When an In vacancy near the Al2O3/As-terminated In0.5Ga0.5As(001) interface (8.4 Å into In0.5Ga0.5As from interface 2, lower As-terminated (001) In0.5Ga0.5As against Al2O3, site bonded to 4 As) is calculated with HISS (remark: one site in one model; the same calculation in HSE06 missed its lab check), the Fermi level position above the In0.5Ga0.5As VBM where the stable charge state changes between -2 and -3 is 0.79 eV.